Computed values

a-SiO2 slab with 4.1 surface OH per nm², MoO2Cl2 adsorbed on a full inhibitor layer of bis(dimethylamino)dimethylsilane (bound by SiMe2(NMe2)2 + H* → SiC4H12N* + C2H7N; 2.1 per nm²), 1.45 nm² surface unit cell
functional: r2SCAN+rVV10
remark: one patch of a glass that a learned potential made; the slab has a lower form
shortest distance from the molecule's Mo to an inhibitor's N: 2.38 Å
height of the precursor's Mo above the undisturbed layer's top heavy atom: 2.0 Å
net Bader charge of the adsorbed molecule: -0.19 e